Simulation summary

formula; symmetry; system; functional; remark; result
Cr3Mo3Ge2; R32, no. 155; 1 + 1 superlattice; PBEsol; -; "DOS near EF (about ±0.4 eV) 0.675 states/eV per atom; shear modulus (VRH average) 128.1 GPa; E_VRH 328.5 GPa; highest Gamma-point phonon wavenumber of the calculated cell 283.7 1/cm; Voigt-Reuss-Hill Poisson ratio ν_VRH 0.282; polycrystalline longitudinal sound velocity 6.769 km/s"
Hf2Zr2C3S; Cmmm, no. 65; 1 + 1 superlattice; mBEEF; -; DOS near EF (about ±0.4 eV) 0.252 states/eV per atom
Ta2Mo2CoIrRh2; Pmmm, no. 47; 1 + 1 superlattice; v2-sregTM; -; DOS near EF (about ±0.4 eV) 0.812 states/eV per atom
Pt3PdCoNiGe6; Pm, no. 6; -; r2SCAN; -; DOS near EF (about ±0.4 eV) 0.205 states/eV per atom
ordered Cd0.5Hg0.5S; P4/mmm, no. 123; 3 + 3 superlattice; r2SCAN; -; DOS near EF (about ±0.4 eV) 0.295 states/eV per atom
Zr8FeNiCo2; P422, no. 89; 1 + 1 superlattice; MN12-L; -; DOS near EF (about ±0.4 eV) 1.039 states/eV per atom
VRu2Si; Fm-3m, no. 225; -; AM05; not the ground state; "DOS near EF (about ±0.4 eV) 1.087 states/eV per atom; degree of spin polarisation around EF 44.17 %; maximum site-projected spin moment 0.722 μB"
Sc4Ir2CoNi; R-3m, no. 166; 1 + 1 superlattice; r2SCAN; -; "DOS near EF (about ±0.4 eV) 0.514 states/eV per atom; shear modulus (VRH average) 50.55 GPa; E_VRH 136.3 GPa; Voigt-Reuss-Hill Poisson ratio ν_VRH 0.348; polycrystalline longitudinal sound velocity 4.958 km/s; transverse sound velocity vt of the polycrystalline aggregate 2.391 km/s"
Ti10VCr; P-62m, no. 189; 1 + 1 superlattice; optB88-vdW; -; "DOS near EF (about ±0.4 eV) 1.475 states/eV per atom; degree of spin polarisation around EF 10.08 %; maximum site-projected spin moment 2.604 μB"
Ti2CrCo; P4/mmm; -; LDA; -; DOS near EF (about ±0.4 eV) 0.976 states/eV per atom
PdPtNi6; P-3m1; 2 + 2 superlattice; r2SCAN; -; "DOS near EF (about ±0.4 eV) 1.226 states/eV per atom; degree of spin polarisation around EF -75.62 %; maximum site-projected spin moment 0.882 μB"
ScNbCN; P-3m1, no. 164; 4 + 4 superlattice; optPBE-vdW; -; DOS near EF (about ±0.4 eV) 0.304 states/eV per atom